Ti$_2$Nb$_2$VFe (C2/m, #12) / WC (remark: doubtful: it includes the strain energy of another functional's geometry) / energy of mixing from Ti2V3Fe and Ti2Nb3Fe in the R-3m structure 24.90 meV/atom